Simulation summary

crystal  symmetry  theory  mean Bader charge on strontium atoms [e]  mean Bader charge on platinum atoms [e]  mean Bader charge on zinc atoms [e]
intermetallic Sr2Pt3Zn4  Cmce  r²SCAN  1.36  -1.17  0.20